At the PBE0-D3(BJ) level, gaseous AuMe(NH3) shows a r(Au-C) between the central atom and the ligand of 2.012 Å, a r(Au-N) between the central atom and the ligand of 2.151 Å, an intrinsic atomic orbital charge on the central Au of 0.22 e and a Bader charge of the central Au atom of 0.04 e.